Calculated properties

| crystal | symmetry | case | theory | remark | result | expt. |
|---|---|---|---|---|---|---|
| Sc2SeTe2 | - | sheet, +3% uniaxial strain in its plane, at right angles to a shortest lattice vector | DFT (PBE) | - | hole effective mass m_h* harmonically averaged over directions 0.194 m₀; E_strain 4.818 meV atom⁻¹; σ_2D (uniaxial, tensile positive) 1.954 N/m | - |
| TiIrO4 | Cmmm | - | PW91 | - | mean density of states in a window of roughly ±0.2 eV centred on E_F 0.391 states/eV per atom; arithmetic mean of the Voigt and Reuss shear moduli 96.03 GPa; modulus of elasticity (Hill average) 254.8 GPa | - |
| litharge (plumbous oxide) | - | - | DFT (LDA) | - | lowest ω_opt(Γ) (< 0 if imaginary) 88.58 cm-1 | - |
| ZnO | F-43m | - | DFT (PBE) | - | heat of formation -1.43 eV/atom | ZnO (P63mc): formation enthalpy = -348 kJ/mol (298 K) |
| Ge3 Ni3 Pt1 Si1 | #6 | - | optB86b-vdW | doubtful: it includes the strain energy of another functional's geometry | heat of formation -0.40 eV/atom | - |
| Cd1 Tl1 | #123 | - | PET-OMat-S (machine-learned potential) | doubtful: it relaxed to a cell whose proportions differ from the given one's by over 8% | average volume per atom 28.0 Å3/atom | - |
| Si5 Sn3 | #215 | - | DFT (LDA) | - | computed E_g 0.52 eV | - |
| ScInN2 | P4/mmm | - | DFT (PBE) | without LO-TO splitting | highest optical phonon frequency at Γ 492 cm-1 | - |
| Co6 Li1 P4 | #187 | under biaxial strain of +3% in the (10-10) plane | DFT (PBEsol) | - | mean density of states in a window of roughly ±0.4 eV centred on E_F 0.638 states/eV per atom | - |
| Mg2CdZn5O8 | R3m | -0.75% biaxial strain in the (0001) plane | SevenNet-0 (machine-learned potential) | - | E_strain 0.935 meV atom⁻¹; direction-averaged in-plane stress σ_ip (positive for tension) -1.559 GPa | - |
| Cd5 Hg1 S5 Se1 | #156 | under an applied pressure of 0.5 GPa | PBEsol0 | - | computed minimum direct band gap 1.912 eV | - |
| K2NiF4-type Rb2ZnF4 | I4/mmm | - | DFT (PBE) | - | effective mass of electrons 0.49 m₀ | - |
| CdSnN2 (cadmium tin nitride) | #156 | under an applied pressure of 3 GPa | DFT (PBEsol) | - | average volume per atom 15.8 Å3/atom | - |
| Ge2 Nb1 O8 Zr1 | #25 | - | PBE+D3(BJ) | - | average volume per atom 10.7 Å3/atom | - |
| P2Se5 (diphosphorus pentaselenide) | #43 | - | hybrid DFT (HSE06) | - | computed minimum direct band gap 1.323 eV | - |
| AgAlS2 (silver thioaluminate) | #156 | under uniaxial strain of +2% in the [1-100] direction | DFT (PBE) | - | effective mass of electrons 0.38 m₀ | - |
| Al5 As6 Ga1 | #25 | under biaxial strain of +1.5% in the (001) plane | HSE06@PBE | - | computed minimum direct band gap 1.935 eV | - |
| Cs1 Nb1 O6 W1 | #74 | - | DFT (r2SCAN) | - | effective mass of electrons 0.78 m₀ | - |
| C1 N2 Nb1 Ti2 | #38 | - | PET-OMAD-S (machine-learned potential) | without LO-TO splitting | highest optical phonon frequency at Γ 663 cm-1 | - |
| InSc3Al2N6 | P3m1 | - | DFT (PBEsol) | - | average volume per atom 13.2 Å3/atom | - |
| Fe6 Si6 Ti1 | #191 | - | PW91 | - | mean density of states in a window of roughly ±0.4 eV centred on E_F 0.817 states/eV per atom; spin polarization P close to the Fermi level -35.78 %; maximum site-projected spin moment 1.312 μ_B | - |
| Cd1 O2 Sn1 | #99 | - | PBE+D3(BJ) | doubtful | average volume per atom 16.7 Å3/atom | - |
| B3 N2 P1 | #44 | - | GFN1-xTB (tight binding) | - | lowest ω_opt(Γ) (< 0 if imaginary) 352.2 cm-1 | - |
| C2 Hf1 Si1 | #186 | same cell size and shape as TiSiC2 | GW (G₀W₀@PBE) | - | computed minimum direct band gap 1.287 eV | - |
| Ge1 Sb8 Si3 Sn2 | #6 | - | DFT (r2SCAN) | - | mean first-shell distance at the Sb site 2.715 Å | - |
| Zr3Si3N8 | Imm2 | - | DFT (PBE) | - | average volume per atom 11.9 Å3/atom | - |
| Mo1 N2 Ti1 | #123 | - | DFT (PBEsol) | - | heat of formation -1.14 eV/atom | - |
| LuZn3PAs2 | P-6m2 | - | PET-MAD-S 1.6 (machine-learned potential) | - | average volume per atom 24.8 Å3/atom | - |
| dhcp copper | - | under uniaxial strain of +0.5% in the [11-20] direction | DFT (PBEsol) | - | electronic DOS g(E_F) 0.296 states/eV per atom; mean Fermi speed 10.04 10⁵ m/s; E_strain 0.096 meV atom⁻¹; uniaxial stress σ (positive in tension) 0.593 GPa | - |
| Nb1 O5 Ta1 | #10 | under biaxial strain of +0.75% in the (001) plane | DFT (PBEsol) | - | first-shell O bond distance (max.) 2.159 Å; lattice strain Δd/d_0 of the (001) planes -0.720 % | - |
| C3 Si2 Sn1 | #186 | - | PET-OMat-S (machine-learned potential) | - | average volume per atom 12.4 Å3/atom | - |
| half-Heusler ZrCoBi | - | under uniaxial strain of -0.5% in the [001] direction | MACE-MPA-0 (machine-learned potential) | without LO-TO splitting | highest optical phonon frequency at Γ 224 cm-1 | - |